## organosilicate glass (SiCOH) with CH3/Si = 1/3 (Si₃₀C₁₀O₅₅H₃₀ model), one Cl2 molecule
transition-state theory on r²SCAN on r²SCAN+rVV10 geometries results
remark: not checked against measurements; the glass is a bond-switching model; may hold only below about 10^4 Pa; uncertain by an order of magnitude or more; a real film may be far more permeable; in some cells a lower path may be missing, or the top is approximate, as no saddle converged
log10 of the permeation coefficient in mol/(m·s·Pa) (low-pressure limit, 25 °C, median of 5 cells): -30.4

## fluorinated silica glass (SiOF) at 7 at.% F (simulated as Si₃₆F₈O₆₈), one H2O molecule, at one cell's bottleneck, in a ring of 8 Si and 8 O atoms, centred 2.32 Å from the nearest atom of the undisturbed glass, closest contact H to O 1.85 Å
transition-state theory on r²SCAN+rVV10 results
remark: not checked against measurements; the glass is a bond-switching model; may hold only below about 10^4 Pa; uncertain by an order of magnitude or more; a real film may be far more permeable
log10(P in mol/m/s/Pa) for the given cell, dilute-gas regime, 25 °C: -13.8

## Si₃₂C₁₆O₄₈H₃₂ supercell representing OSG (SiCOH) with one CH₂ bridge per three oxygen bridges, one H2 molecule
transition-state theory on r²SCAN+rVV10 results
remark: not checked against measurements; the glass is a bond-switching model; uncertain by an order of magnitude or more; a real film may be far more permeable; in some cells the top is approximate, as no saddle converged
log10 of the permeation coefficient in mol/(m·s·Pa) (low-pressure limit, 25 °C, median of 5 cells): -17.6
log10 of the permeation coefficient in mol/(m·s·Pa) (low-pressure limit, 200 °C, median of 5 cells): -15.6
log10 of the permeation coefficient in mol/(m·s·Pa) (low-pressure limit, 400 °C, median of 5 cells): -14.6

## SiO₂ in the amorphous state, one Ar atom
transition-state theory on r²SCAN+rVV10 results
remark: a learned potential made the glass; uncertain by an order of magnitude or more
log10 of the permeation coefficient in mol/(m·s·Pa) (low-pressure limit, 200 °C, median of 5 cells): -26.6
log10 of the permeation coefficient in mol/(m·s·Pa) (low-pressure limit, 400 °C, median of 5 cells): -22.9
log10 of the permeation coefficient in mol/(m·s·Pa) (low-pressure limit, 900 °C, median of 5 cells): -19.1